First-principles data

[HSE06] InGaZnO₄ in the amorphous state, O vacancy holding one H (charge 0; as H on metal; the missing O was bonded to 1 Ga and 2 Zn; nearest metals Ga at 1.7 Å, Zn at 2.1 Å, In at 2.6 Å, Zn at 3.0 Å and Zn at 3.4 Å) (remark: not checked against measurements; a learned potential made the glass): energy relative to the mean of the two neighbouring charge states (positive if this form is never stable) = 1.89 eV
[HSE06] non-crystalline Ga-Zn oxide of metal composition Ga:Zn = 5:1, O vacancy (charge +1; the missing O was bonded to 1 Ga and 2 Zn; nearest metals Ga at 1.9 Å, Zn at 2.3 Å, Zn at 2.5 Å, Ga at 3.3 Å and Ga at 3.5 Å) (remark: not checked against measurements; a learned potential made the glass): energy relative to the mean of the two neighbouring charge states (positive if this form is never stable) = 0.66 eV
[HSE06] a-InGaZnO (In:Ga:Zn = 1:2:1), O vacancy (charge +1; the missing O was bonded to 1 In and 2 Ga; nearest metals In at 1.7 Å, Ga at 2.0 Å, Ga at 2.0 Å, Ga at 3.6 Å and Ga at 3.8 Å) (remark: not checked against measurements; a learned potential made the glass): energy relative to the mean of the two neighbouring charge states (positive if this form is never stable) = 0.73 eV